First-principles data

Calculations on the reaction In-O + H2 → In-H + H-O of one molecule with one In-O bond in amorphous InGaZnO4 (at one 2.09 Å bond picked for a low transition state, with the attacked In bonded to 5 O, and the leaving O to 1 Zn and 2 In at angles of 93° and 132° to the bond, in the product) with r2SCAN+rVV10 (remark: a learned potential made the glass; other bonds change too; reducing the cations instead may be far more favourable) yield a distance from the attacked In to the leaving O of 3.40 Å, a distance from the attacked In to the molecule's attacking H of 1.80 Å, a distance from the molecule's attacking H to the transferred H of 1.39 Å and a distance from the leaving O to the transferred H of 1.00 Å.